Simulation summary

- BaTe3 (P-421m), (100) surface, ending in Te over BaTe, from the bulk band edges: DFT-HSE06 electron affinity 4.17 eV
- CaxLa1−xVO3 (x = 0.125) (Pnma, #62), statistically disordered mixed crystal: r²SCAN+U mixing energy -1.7 meV/atom, interaction parameter -0.079 eV per shared site, net spin moment 0.00 μB/atom, density 6.25 g/cm³, volume above Vegard's law 0.1 %